Calculations on the (100) face of AuPS4 (space group I-4) (16.4-Å-thick slab) with DFT-PBEsol yield an ionization potential of 5.36 eV.